Calculated properties

(101) surface of α-cristobalite SiO2 with 4.9 Q³ silanols/nm², band of the O-H stretch of weakly hydrogen-bonded OH bonded to Si (2 modes per cell) at the reacting site before the step O-H* + SiMe2(NMe2)2 → O-SiMe(NMe2)2* + CH4, 1.6 nm² cell by r2SCAN+rVV10 → mean length of the stretching bonds 0.968 Å, Cartesian force constant between the bond's two atoms (along the bond) 47.1 eV/Å², hydrogen-bond length from H to O 2.30 Å
bare Si(100), with buckled dimers (p(2×2)), band of the Hf-Cl stretch of Cl bonded to Hf (the higher in wavenumber of 2 such; one mode per cell) at the reacting site after the step HfCl4 → HfCl3* + Cl*, 1.2 nm² cell by r2SCAN+rVV10 (remark: the product may have lower forms) → mean length of the stretching bonds 2.298 Å, Cartesian force constant between the bond's two atoms (along the bond) 16.0 eV/Å²